Task: estimate the r²SCAN+rVV10 result for A15 Mo3Os(111).
Answer: work function 4.34 eV

Q: What does DFT (r2SCAN) give for Ba8O2Pt (C2/m)?
A: The volume is 42.3 Å³/atom.